{"formula": "gallium monoarsenide", "case": "interstitial Cr atom (Crᵢ), in the lowest form on its migration path", "xc": "PBEsol", "remark": "the same calculation in r2SCAN missed its lab check", "V_rel (q = +1, EF = VBM) [Å³]": 12.0, "charge-state +1 relaxation volume, Fermi level pinned to the conduction band edge [Å³]": 29.1}
{"formula": "wurtzite beryllium monoxide", "sg": "P6₃mc, hexagonal", "case": "complex formed by an interstitial H atom and B incorporated on the Be sublattice (Hᵢ–B_Be), in its lowest form at each charge", "xc": "r2SCAN", "remark": "not checked against measurements", "V_rel (q = -2, EF = VBM) [Å³]": 16.0, "charge-state -2 relaxation volume, Fermi level pinned to the conduction band edge [Å³]": 0.1, "gradient of formation energy against tensile biaxial strain, (001) plane, charge -2, p-type limit (EF at VBM) [meV/%]": -540, "strain derivative of the defect formation energy for uniaxial stress along [100] (tensile strain positive), charge state -2, EF at the VBM, minimum over defect orientations [meV/%]": -257, "max ∂E_form/∂ε for [100] uniaxial stress, tension positive, maximum taken over orientations, charge state q = -2, εF = VBM [meV/%]": -146}
{"formula": "ordered Hf₀.₅Zr₀.₅O₂", "sg": "Pc, monoclinic", "case": "complex formed by Ta incorporated on the Hf sublattice and F incorporated on the O sublattice (TaHf–FO), an ordered alloy, in its lowest form at each charge", "xc": "HSE06", "remark": "not checked against measurements", "V_rel (q = -2, EF = VBM) [Å³]": 3.6, "charge-state -2 relaxation volume, Fermi level pinned to the conduction band edge [Å³]": 0.1, "gradient of formation energy against tensile biaxial strain, (001) plane, charge -2, p-type limit (EF at VBM) [meV/%]": 5, "strain sensitivity of the charged-state formation energy at the VBM, q = -2, uniaxial tensile stress along [100], signed per unit tensile strain [meV/%]": 71}
{"formula": "α-quartz silicon(IV) oxide", "sg": "P3₂21, trigonal", "case": "complex formed by an interstitial F atom and Hf incorporated on the Si sublattice (Fᵢ–Hf_Si), in its lowest form at each charge", "xc": "HSE06", "remark": "not checked against measurements", "V_rel (q = -1, EF = VBM) [Å³]": 49.5, "charge-state -1 relaxation volume, Fermi level pinned to the conduction band edge [Å³]": 32.6, "gradient of formation energy against tensile biaxial strain, (001) plane, charge -1, p-type limit (EF at VBM) [meV/%]": -237, "strain derivative of the defect formation energy for uniaxial stress along [100] (tensile strain positive), charge state -1, EF at the VBM, minimum over defect orientations [meV/%]": -158, "max ∂E_form/∂ε for [100] uniaxial stress, tension positive, maximum taken over orientations, charge state q = -1, εF = VBM [meV/%]": -72}
{"formula": "diamond-cubic Ge", "sg": "Fd-3m", "case": "C on Ge's site next to In on Ge's site, in its lowest form at each charge", "xc": "DD-r2SCAN", "V_rel (q = -1, EF = VBM) [Å³]": -16.0, "charge-state -1 relaxation volume, Fermi level pinned to the conduction band edge [Å³]": -23.7, "gradient of formation energy against tensile biaxial strain, (001) plane, charge -1, p-type limit (EF at VBM) [meV/%]": 96, "strain derivative of the defect formation energy for uniaxial stress along [110] (tensile strain positive), charge state -1, EF at the VBM, minimum over defect orientations [meV/%]": 40, "max ∂E_form/∂ε for [110] uniaxial stress, tension positive, maximum taken over orientations, charge state q = -1, εF = VBM [meV/%]": 54}
{"formula": "aluminium nitride", "case": "complex formed by Li incorporated on the Al sublattice and Be incorporated on the Al sublattice (LiAl–BeAl), in its lowest form at each charge", "xc": "DD-r2SCAN", "remark": "the spin is unsure; not checked against measurements", "Ω_rel at q = 0 [Å³]": 0.6, "strain derivative of the formation energy in charge state 0 under tensile biaxial strain in the (001) plane [meV/%]": -19, "strain derivative of the defect formation energy for uniaxial stress along [100] (tensile strain positive), charge state 0, minimum over defect orientations [meV/%]": -11, "strain derivative of the defect formation energy for uniaxial stress along [100] (tensile strain positive), charge state 0, maximum over defect orientations [meV/%]": -2}
{"formula": "cubic Y2O3", "sg": "Ia-3", "case": "Ge on Y's site next to Hf on Y's site, in its lowest form at each charge", "xc": "r2SCAN", "remark": "not checked against measurements", "V_rel (q = -2, EF = VBM) [Å³]": 4.1, "charge-state -2 relaxation volume, Fermi level pinned to the conduction band edge [Å³]": -4.6, "lowest (most negative or least positive) strain derivative of the formation energy among defect orientations, (001) biaxial tension, charge state -2, Fermi level at the valence band maximum [meV/%]": -106, "upper bound over defect orientations of the formation energy change per unit tensile biaxial strain in the (001) plane, charge -2, Fermi level at VBM [meV/%]": 7, "strain derivative of the defect formation energy for uniaxial stress along [110] (tensile strain positive), charge state -2, EF at the VBM, minimum over defect orientations [meV/%]": -56, "max ∂E_form/∂ε for [110] uniaxial stress, tension positive, maximum taken over orientations, charge state q = -2, εF = VBM [meV/%]": 55}
{"formula": "tetragonal rutile tin(IV) oxide", "case": "complex formed by Zn incorporated on the Sn sublattice and N incorporated on the O sublattice (ZnSn–NO), in its lowest form at each charge", "xc": "DD-r2SCAN", "remark": "not checked against measurements", "V_rel (q = +2, EF = VBM) [Å³]": 5.5, "charge-state +2 relaxation volume, Fermi level pinned to the conduction band edge [Å³]": 22.7}
{"formula": "zinc monoxide", "case": "Ag incorporated on the Zn sublattice (AgZn), in its lowest form at each charge", "xc": "DD-r2SCAN", "remark": "not checked against measurements", "V_rel (q = +1, EF = VBM) [Å³]": 7.9, "charge-state +1 relaxation volume, Fermi level pinned to the conduction band edge [Å³]": 10.4, "gradient of formation energy against tensile biaxial strain, (001) plane, charge +1, p-type limit (EF at VBM) [meV/%]": -136, "strain derivative of the defect formation energy for uniaxial stress along [100] (tensile strain positive), charge state +1, EF at the VBM, minimum over defect orientations [meV/%]": -74, "max ∂E_form/∂ε for [100] uniaxial stress, tension positive, maximum taken over orientations, charge state q = +1, εF = VBM [meV/%]": -19}
{"formula": "β-carborundum", "case": "interstitial K atom (Kᵢ), in the lowest form on its migration path", "xc": "HSE06", "remark": "not checked against measurements", "V_rel (q = +1, EF = VBM) [Å³]": 19.5, "charge-state +1 relaxation volume, Fermi level pinned to the conduction band edge [Å³]": 19.1}
{"formula": "dinickel silicide", "sg": "Pnma, orthorhombic", "case": "Ni diffusion via vacancies, self-diffusion, axes b < a < c", "xc": "r2SCAN", "ground-state relaxation volume [Å³]": -4.5, "relaxation volume ΔV_rel at the transition state [Å³]": -1.6}
{"formula": "gold", "case": "Mg–vacancy pair (VAu–MgAu), in the lowest form on its migration path", "xc": "r2SCAN", "remark": "a rival form or path lies close; the same calculation in PBEsol missed its lab check", "V_rel [Å³]": -8.6}
{"formula": "c-diindium trioxide", "case": "complex formed by N incorporated on the O sublattice and Hf incorporated on the In sublattice (NO–HfIn), in its lowest form at each charge", "xc": "HSE06", "remark": "the pair may not be bound; not checked against measurements", "V_rel (q = +1, EF = VBM) [Å³]": 1.5, "charge-state +1 relaxation volume, Fermi level pinned to the conduction band edge [Å³]": 7.5}
{"formula": "elemental silicon", "case": "complex formed by a Se substitutional and a S substitutional (SeSi–SSi), in its lowest form at each charge", "xc": "DD-r2SCAN", "V_rel (q = +1, EF = VBM) [Å³]": 5.0, "charge-state +1 relaxation volume, Fermi level pinned to the conduction band edge [Å³]": 2.2, "gradient of formation energy against tensile biaxial strain, (001) plane, charge +1, p-type limit (EF at VBM) [meV/%]": -39, "strain derivative of the defect formation energy for uniaxial stress along [110] (tensile strain positive), charge state +1, EF at the VBM, minimum over defect orientations [meV/%]": -60, "max ∂E_form/∂ε for [110] uniaxial stress, tension positive, maximum taken over orientations, charge state q = +1, εF = VBM [meV/%]": 24}
{"formula": "monoclinic hafnium(IV) oxide", "case": "complex formed by Sc incorporated on the Hf sublattice and F incorporated on the O sublattice (ScHf–FO), in its lowest form at each charge", "xc": "r2SCAN", "remark": "not checked against measurements", "V_rel (q = -1, EF = VBM) [Å³]": 3.2, "charge-state -1 relaxation volume, Fermi level pinned to the conduction band edge [Å³]": 2.3}
{"formula": "carbon", "sg": "Fd3̄m, cubic", "case": "complex formed by a Mg substitutional and a Ge substitutional (MgC–GeC), in its lowest form at each charge", "xc": "DD-r2SCAN", "V_rel (q = +1, EF = VBM) [Å³]": 17.7, "charge-state +1 relaxation volume, Fermi level pinned to the conduction band edge [Å³]": 18.5, "lowest (most negative or least positive) strain derivative of the formation energy among defect orientations, (001) biaxial tension, charge state +1, Fermi level at the valence band maximum [meV/%]": -988, "upper bound over defect orientations of the formation energy change per unit tensile biaxial strain in the (001) plane, charge +1, Fermi level at VBM [meV/%]": -891, "strain derivative of the defect formation energy for uniaxial stress along [110] (tensile strain positive), charge state +1, EF at the VBM, minimum over defect orientations [meV/%]": -645, "max ∂E_form/∂ε for [110] uniaxial stress, tension positive, maximum taken over orientations, charge state q = +1, εF = VBM [meV/%]": -274}
{"formula": "sinoite (disilicon dinitride oxide)", "case": "complex formed by a missing N atom and Al incorporated on the Si sublattice (VN–AlSi), in its lowest form at each charge", "xc": "HSE06", "remark": "the pair may not be bound; not checked against measurements", "V_rel (q = -2, EF = VBM) [Å³]": 10.2, "charge-state -2 relaxation volume, Fermi level pinned to the conduction band edge [Å³]": -8.3, "gradient of formation energy against tensile biaxial strain, (001) plane, charge -2, p-type limit (EF at VBM) [meV/%]": -297, "strain sensitivity of the charged-state formation energy at the VBM, q = -2, uniaxial tensile stress along [100], signed per unit tensile strain [meV/%]": -119}
{"formula": "aluminium arsenide", "case": "complex formed by a missing Al atom and Te incorporated on the As sublattice (VAl–TeAs), in its lowest form at each charge", "xc": "r2SCAN", "remark": "not checked against measurements", "V_rel (q = -2, EF = VBM) [Å³]": -1.2, "charge-state -2 relaxation volume, Fermi level pinned to the conduction band edge [Å³]": 5.1, "gradient of formation energy against tensile biaxial strain, (001) plane, charge -2, p-type limit (EF at VBM) [meV/%]": 6, "strain derivative of the defect formation energy for uniaxial stress along [110] (tensile strain positive), charge state -2, EF at the VBM, minimum over defect orientations [meV/%]": -4, "max ∂E_form/∂ε for [110] uniaxial stress, tension positive, maximum taken over orientations, charge state q = -2, εF = VBM [meV/%]": 10}
{"formula": "zinc-blende InP", "sg": "F-43m", "case": "Pt on In's site, in its lowest form at each charge", "xc": "HSE06", "remark": "the spin is unsure", "Ω_rel at q = 0 [Å³]": -13.3, "strain derivative of the formation energy in charge state 0 under tensile biaxial strain in the (001) plane [meV/%]": 53, "dE_f/dε (uniaxial stress ∥ [110], tensile ε > 0, q = 0) [meV/%]": 26}
{"formula": "HfSiO4", "sg": "I41/amd", "case": "P on Si's site next to Si on Hf's site, in its lowest form at each charge", "xc": "DD-r2SCAN", "remark": "not checked against measurements", "V_rel (q = +1, EF = VBM) [Å³]": -12.1, "charge-state +1 relaxation volume, Fermi level pinned to the conduction band edge [Å³]": -8.2, "gradient of formation energy against tensile biaxial strain, (001) plane, charge +1, p-type limit (EF at VBM) [meV/%]": 407, "strain derivative of the defect formation energy for uniaxial stress along [100] (tensile strain positive), charge state +1, EF at the VBM, minimum over defect orientations [meV/%]": 154, "max ∂E_form/∂ε for [100] uniaxial stress, tension positive, maximum taken over orientations, charge state q = +1, εF = VBM [meV/%]": 232}
{"formula": "α-aluminum(III) oxide", "case": "vanadium incorporated on the Al sublattice, in its lowest form at each charge", "xc": "HSE06", "remark": "not checked against measurements", "V_rel (q = +1, EF = VBM) [Å³]": 3.0, "charge-state +1 relaxation volume, Fermi level pinned to the conduction band edge [Å³]": 11.2}
{"formula": "cadmium(II) telluride", "case": "Sn incorporated on the Cd sublattice (SnCd), in its lowest form at each charge", "xc": "DD-r2SCAN", "remark": "not checked against measurements", "V_rel (q = +2, EF = VBM) [Å³]": 17.0, "charge-state +2 relaxation volume, Fermi level pinned to the conduction band edge [Å³]": 43.8, "gradient of formation energy against tensile biaxial strain, (001) plane, charge +2, p-type limit (EF at VBM) [meV/%]": -29, "strain sensitivity of the charged-state formation energy at the VBM, q = +2, uniaxial tensile stress along [110], signed per unit tensile strain [meV/%]": -15}
{"formula": "CuAu-I ordered In₀.₅Ga₀.₅As", "case": "Sb incorporated on the Ga sublattice (SbGa), an ordered alloy, in its lowest form at each charge", "xc": "r2SCAN", "remark": "not checked against measurements", "V_rel (q = +1, EF = VBM) [Å³]": 20.7, "charge-state +1 relaxation volume, Fermi level pinned to the conduction band edge [Å³]": 36.1, "gradient of formation energy against tensile biaxial strain, (001) plane, charge +1, p-type limit (EF at VBM) [meV/%]": -130, "uniaxial-stress strain coefficient of the formation energy along [100], indexed in the tetragonal cell, tensile strain positive, q = +1, Fermi energy at the valence-band edge [meV/%]": -64}
{"formula": "hafnium diboride", "sg": "P6/mmm, hexagonal", "case": "Nᵢ migration, at the highest saddle for diffusion within the (001) plane, N next to 1 B", "xc": "r2SCAN", "remark": "rough, from a coarse k-mesh", "V_rel [Å³]": 11.5}